{"compound": "amorphous InGaZnO4", "system": "O atom (bonded to 2 In and 1 Ga; 1.56 Å from the defect) at an O vacancy (charge +2; the missing O was bonded to 1 In, 1 Ga and 1 Zn; nearest metals In at 2.2 Å, Ga at 2.4 Å, Zn at 2.7 Å, Zn at 2.8 Å and In at 3.2 Å)", "method": "HSE06 on r²SCAN geometries", "remark": "such values missed their lab check; a learned potential made the glass", "quadrupole coupling C_Q of ¹⁷O [MHz]": 6.36}